Simulation summary

At the PBEsol ΔSCF on r²SCAN+rVV10 geometries level, a C atom (in C6H19GaN3; bonded to 3 H and N; C-N 1.48 Å; one of 2 alike) of reacted Ga(NMe2)3 (turned into C6H19GaN3 (with H from the slab, on O)) on α-cristobalite SiO2(101) with 4.9 single silanols per nm² (coverage 0.61 per nm²) (remark: its lab check passed, but had no case like this; other products may be lower) shows a C 1s binding energy (referenced to the vacuum level of the adsorbate-free surface, calibrated to one measured line) of 291.80 eV.
According to PBEsol ΔSCF on r²SCAN+rVV10 geometries, a C atom (bonded to H and 2 C) of intact adsorbed hexafluoroacetylacetone (enol) on clean Si(100)-p(2×2) surface with asymmetric dimers (adsorbate coverage of 0.85 per nm²) (remark: its lab check passed, but had no case like this; less sure, as electrons probably drifted into a level that the hole pulls down) has a C 1s binding energy (referenced to the vacuum level of the adsorbate-free surface, calibrated to one measured line) of 289.71 eV.
According to PBEsol ΔSCF on r²SCAN+rVV10 geometries, a C atom (bonded to 3 C) of intact adsorbed benzaldehyde on hydroxylated monoclinic HfO2 (-111) facet with 2.3 terminal OH and 2.3 μ-OH groups per nm² (adsorbate coverage of 0.76 per nm²) (remark: its lab check passed, but had no case like this) has a C 1s binding energy (referenced to the vacuum level of the adsorbate-free surface, calibrated to one measured line) of 290.85 eV.
According to r²SCAN ΔSCF on r²SCAN+rVV10 geometries, a C atom (bonded to 3 H and C; one of 2 alike) of gaseous diethoxy(methyl)silane (SiHMe(OEt)2) (isolated molecule) has an EB(C 1s) (E_vac = 0, calibrated to one experimental line) of 290.62 eV, an EB(C 1s) − EB(C 1s of C bonded to 4 H in gas-phase CH4) of -0.22 eV, an initial-state contribution to the C 1s core-level shift relative to C bonded to 4 H in gas-phase CH4 of 0.29 eV and a final-state component ΔE_final of the C 1s shift from C bonded to 4 H in CH4 gas of -0.51 eV.
According to PBEsol ΔSCF on r²SCAN+rVV10 geometries, a C atom (bonded to H and 2 C, and to N of the surface) of intact adsorbed pyridine on bare (0001) β-Si3N4 (adsorbate coverage of 0.67 per nm²) (remark: its lab check passed, but had no case like this; the surface is metastable, as it has a lower form) has a C 1s binding energy (referenced to the vacuum level of the adsorbate-free surface, calibrated to one measured line) of 291.64 eV.
At the RPBE ΔSCF on r²SCAN+rVV10 geometries level, a C atom (in C6H6Mo; bonded to H, 2 C and Mo; one of 6 alike) of reacted Mo(C6H6)2 (split into C6H6Mo (on Mo and O) and C6H6 (with no bond to the surface)) on half-monolayer (2×1) phase of O in triply coordinated sites on Mo(110) (adsorbate coverage of 0.89 per nm²) (remark: its lab check passed, but had no case like this; other products may be lower) shows an EB(C 1s) (EF = 0, calibrated to one experimental line) of 284.62 eV.
At the PBEsol ΔSCF on r²SCAN+rVV10 geometries level, a C atom (bonded to O and Co, and to Rh of the surface; one of 2 alike) of intact adsorbed CoCp(CO)2 on adsorbate-free Rh (111) facet (adsorbate coverage of 1.01 per nm²) (remark: its lab check passed, but had no case like this; at best metastable, as a reacted form is lower) shows an EB(C 1s) (EF = 0, calibrated to one experimental line) of 285.73 eV.
According to PBEsol ΔSCF on r²SCAN+rVV10 geometries, a C atom (bonded to 3 H and N; one of 4 alike) of gaseous tetrakis(ethylmethylamido)hafnium (Hf(NEtMe)4) (isolated molecule) (remark: its lab check passed, but lacked some of these elements) has an EB(C 1s) (E_vac = 0, calibrated to one experimental line) of 290.71 eV and an EB(C 1s) − EB(C 1s of C bonded to 4 H in gas-phase CH4) of -0.13 eV.
According to r²SCAN ΔSCF on r²SCAN+rVV10 geometries, a C atom (bonded to 3 H and Al; one of 3 alike) of intact adsorbed AlMe3 on a-Al2O3 (7.2 OH/nm²) (adsorbate coverage of 0.90 per nm²) (remark: its lab check passed, but had no case like this; one small patch, and a learned potential made the glass; the surface is metastable, as it has a lower form; at best metastable, as a reacted form is lower; a bond of the surface opens) has a C 1s binding energy (referenced to the vacuum level of the adsorbate-free surface, calibrated to one measured line) of 287.87 eV.
At the r²SCAN ΔSCF on r²SCAN+rVV10 geometries level, a C atom (in C3H9Si; bonded to 3 H and Si; one of 3 alike) of the adsorbed product of the step SiMe3(NMe2) → SiMe3* + NMe2* on clean TiN(100) (adsorbate coverage of 0.86 per nm²) (remark: its lab check passed, but had no case like this; the product may have lower forms; the hole is probably overscreened in this small cell) shows an EB(C 1s) (EF = 0, calibrated to one experimental line) of 285.38 eV.
At the RPBE ΔSCF on r²SCAN+rVV10 geometries level, a C atom (in C8H13Pt; bonded to H and 2 C, and to Ir of the surface; one of 2 alike) of the adsorbed product of the step Pt(MeCp)Me3 → Pt(MeCp)Me2* + Me* on bare Ir(111) (coverage 0.98 per nm²) (remark: its lab check passed, but had no case like this; the product may have lower forms) shows an EB(C 1s) (EF = 0, calibrated to one experimental line) of 283.71 eV.
At the r²SCAN ΔSCF on r²SCAN+rVV10 geometries level, a C atom (bonded to 2 H and 2 C) of gaseous trichloro(propyl)silane (Si(nPr)Cl3) (in the isolated-molecule limit) shows an EB(C 1s) (E_vac = 0, calibrated to one experimental line) of 291.01 eV, an EB(C 1s) − EB(C 1s of C bonded to 4 H in gas-phase CH4) of 0.17 eV, an initial-state contribution to the C 1s core-level shift relative to C bonded to 4 H in gas-phase CH4 of 1.07 eV and a final-state component ΔE_final of the C 1s shift from C bonded to 4 H in CH4 gas of -0.90 eV.